Calculated properties

tetragonal Br2CsFPb (P4/mmm) / PBE / electron effective mass 0.26 m_e
tetragonal GeHfN8Si4 (I-4) / PBE / volume 10.9 Å³/atom
Al3B5N8 (Pmm2) / PET-OMat-S (machine-learned potential) (remark: doubtful: it includes the strain energy of another functional's geometry) / formation energy -0.89 eV/atom
NiCo5Pd2 (P3m1), +3% biaxial strain in the (0001) plane, other dimensions held / r2SCAN / density of states within about 0.2 eV of the Fermi level 0.846 states/eV per atom / spin polarisation near the Fermi level -64.74 % / largest spin moment on one atom 2.062 μB